Calculations on a neutral C vacancy (site 2 of 2) in Zr4C3O (space group Cmmm) (32-atom cell) with GGA-PBEsol yield an electronic density of states near the Fermi level (within about 0.4 eV) of 0.273 states/eV per atom.
Calculations on a neutral O vacancy defect (v_O) (site 3 of 5) in orthorhombic BaUSi₂O₈ (space group Cmcm) (24 atoms/cell) with PBEsol+SOC (remark: doubtful: the moment doesn't fit the electron count, so bands are partly filled on this k-mesh) yield a cell spin magnetic moment of 1.6 Bohr magnetons, a max. atomic spin moment m_s of 1.333 Bohr magnetons and a maximum absolute m_orb over all atomic sites of 1.916 Bohr magnetons.
With HSE12s, we obtain for anatase TiO₂ a theoretical band gap of 4.1 eV. As measured, it has a band gap of 3.25 eV (anatase).
Calculations on the (001) surface of Fe2Ir (space group C2/m) (11.7 Å film) with HSE yield a workfunction of 4.6 eV.